* CdGaAlSTeSe$_{2}$ (P1, #1): LDA (remark: doubtful: it includes the strain energy of another functional's geometry) energy of mixing from CdGaAlSSe3 and CdGaAlSTe3 in the P1 structure 7.389 meV/atom